formula & symmetry & theory & energy above the ground-state hull [meV atom⁻¹] & E$_{coh}$ [eV per atom] & ρ [g/cc] & formation energy with SOC [eV per atom] \\
\hline
Ca$_2$BiSbO$_6$ & No. 11 & r2SCAN meta-GGA & 93 & 4.79 & 6.13 & -2.129 \\